In the lab, unstrained CdBr2 (R-3m) shows a band gap of 4.47 eV. At the HSE06@PBE level, CdCl2-type cadmium dibromide (biaxially strained by +2.4% in the (0001) plane) shows a calculated band gap of 3.6 eV.

According to DFT-r2SCAN, LiMgPdSn (F-43m) has an energy of formation of -0.6 eV per atom.

According to DFT-r2SCAN, Ga3 Zr1 (I4/mmm) has a density of states within about 0.2 eV of the Fermi level of 0.256 states/eV per atom, a mean Fermi velocity of 8.023 10⁵ m/s, a Drude plasma energy (mean over directions) of 5.268 eV, a Drude plasma energy (in the basal plane) of 5.424 eV, a Drude plasma energy (along c) of 4.942 eV and a resistivity times mean free path, ρλ (mean over directions) of 15.45 10⁻¹⁶ Ω m².

At the RPBE level, Al1 Cu2 Pt1 (P-3m1) shows an energy of formation of -0.2 eV per atom.

According to DFT-PBEsol, ordered In0.5Al0.5N (R-3m) has a density of 6.778 g/cm³, a mean distance to the nearest neighbour of 2.139 Å, a lattice constant a of 3.074 Å, a lattice constant c of 15.25 Å and a mean distance from the In site to its 6 nearest neighbours of 2.283 Å.

At the DFT-PBE level, As1 K1 S2 (R-3m) shows a bulk modulus of 45 GPa.

Measurements on Na (Im-3m) find a = 4.25 Å and a density of 970 kg/m³, or 0.97 g/cm³ (at STP). At the DFT-PBEsol level, Na (Im-3m) shows a lattice constant a of 4.172 Å, a density of 1.051 g/cm³ and a mean distance to the nearest neighbour of 3.613 Å.

At the SevenNet-0 (machine-learned potential) level, In2AlPAs2 (I-4m2) shows a bulk modulus of 58 GPa.